## CaPbSn4 (space group Immm)
GGA-PBEsol results
mean atomic volume: 26.9 Å³ per atom

## Ba2Ag2ZnO2Te2 (space group I4/mmm, tetragonal), fixed Ba2Ag2ZnO2Se2 cell
M08-HX results
calculated band gap: 4.46 eV

## HfMgTi2Sb2 (space group I4mm, tetragonal), fixed HfMgTi2Bi2 cell
SevenNet-0 (machine-learned potential) results
bulk modulus B: 41 GPa

## Ni2Cu4In7Sn (space group Pm, monoclinic)
r2SCAN meta-GGA results
density: 7.950 g cm⁻³
nearest-neighbor distance averaged over all atoms: 2.561 angstrom
lattice constant a: 7.268 angstrom
b lattice parameter: 4.220 angstrom
unit-cell edge length c: 9.150 angstrom
lattice angle β of the conventional cell: 105.6 degrees